Calculated properties

[rev-vdW-DF2] Li2H6S3O (Cm): formation energy = -0.7 eV/atom
[BLYP] ordered Sn0.6Ge0.3Si0.1 (#8), neutral Sn vacancy (V_Sn) (site 3 of 6), 30-atom host supercell: density of states within about 0.4 eV of the Fermi level = 0.271 states/eV per atom
[r2SCAN+SOC] CaPt2AlGe (#129), neutral Ge antisite on the Al site (Ge_Al), 30-atom host supercell: density of states within about 0.4 eV of the Fermi level = 0.495 states/eV per atom
[PET-OMat-S (machine-learned potential)] CdAl2SnO6 (R3), neutral Cd vacancy, 40-atom cell, from the pure elements: formation energy = 4.9 eV
[BEEF-vdW] Cu3Si(0001) surface (#194), film thickness 6.1 Å (remark: doubtful: it includes the strain energy of another functional's geometry): surface energy = 1.1 J/m2
[HSE06 hybrid DFT] Cs2LaAgI6, (10-10)-oriented slab, roughly 7 Å in thickness, outermost I sites occupied by Cl: ionization potential = 5.7 eV
[r2SCAN meta-GGA] Nb4SiBi2(100) surface (#140), film thickness 10.5 Å: mean distance to the nearest neighbour = 2.656 Å, distance between the film's outermost nuclei = 9.260 Å, shortest distance between two atoms = 2.467 Å
[PET-MAD-S 1.6 (machine-learned potential)] Ra2Si (Fm-3m), (311) surface, 9.7 Å film: surface energy = 0.4 J/m2
[PBEsol+DMFT] CuMnSeTe (#8), neutral Se vacancy (V_Se), 32-atom host supercell: largest lasting moment of a d shell in the paramagnet = 4.358 μB, largest instantaneous moment of a d shell = 4.413 μB
[r2SCAN meta-GGA] YScO4 (#8): calculated band gap = 4.1 eV
[HSE06 hybrid DFT] YPt6Ga (#123), neutral Pt vacancy (V_Pt) (next to 8 Pt and 4 Y), 32-atom simulation cell, with respect to the elemental phases (remark: doubtful: it includes the strain energy of another functional's geometry): formation energy = 1.8 eV
[DFT-LDA] Li2CdSiSe4 (#121): shear modulus (Hill average) = 15.63 GPa, Young's modulus (Hill average) = 41.82 GPa, elastic constant C11 = 63.96 GPa, elastic constant C12 = 43.75 GPa, elastic constant C13 = 33.22 GPa, elastic constant C33 = 48.15 GPa